{"compound": "ordered AlP0.4Sb0.6", "space_group": "C2", "method": "rMGGAC", "remark": "doubtful", "electron effective mass m* [m₀]": 0.35}